Cd<sub>6</sub>S<sub>5</sub>Se (R3m, No. 160), at 0.5 GPa
functional: HSE06 hybrid DFT
computed smallest direct gap: 1.765 eV

KNCO (R3m, No. 160)
functional: DFT (PBEsol)
computed smallest direct gap: 4.684 eV

LaAg<sub>2</sub>BiO<sub>2</sub>Se<sub>2</sub> (P4mm, No. 99)
functional: r2SCAN meta-GGA
computed smallest direct gap: 0.860 eV

AuInGeS4 (I-4), on the lattice of AgInGeS4
functional: HSE06 hybrid DFT
computed smallest direct gap: 2.135 eV

Ga<sub>5</sub>Al<sub>2</sub>N<sub>7</sub> (Imm2, No. 44), Imm2 order with 29% unlike pairs
functional: HSE06 hybrid DFT
computed smallest direct gap: 3.475 eV

C<sub>18</sub>H<sub>10</sub>O<sub>2</sub> (P2<sub>1</sub>/c, No. 14)
functional: r2SCAN+D3(BJ)
computed smallest direct gap: 2.967 eV

MoCl<sub>4</sub> (C2/m, No. 12)
functional: HSE06 hybrid DFT
remark: doubtful: the cells may be in different spin or electronic states, so their differences needn't come from the stated change
computed smallest direct gap: 1.076 eV

SO<sub>2</sub> (P2<sub>1</sub>, No. 4), at 1 GPa
functional: SCAN
computed smallest direct gap: 3.428 eV

CaSb<sub>2</sub>O<sub>4</sub> (I4/mmm, No. 139)
functional: TASK
computed smallest direct gap: 2.321 eV

Pb<sub>3</sub>Cd<sub>2</sub>S<sub>5</sub> (I4/mmm, No. 139)
functional: HSE06 hybrid DFT
computed smallest direct gap: 1.212 eV
orientationally averaged effective hole mass (harmonic average): 0.256 m₀

SnSi<sub>4</sub>C<sub>5</sub> (P3m1, No. 156)
functional: HSE06 hybrid DFT
computed smallest direct gap: 3.259 eV

C<sub>6</sub>H<sub>11</sub>NO<sub>2</sub> (Pna2<sub>1</sub>, No. 33), at 6 GPa
functional: M06-SX
computed smallest direct gap: 6.784 eV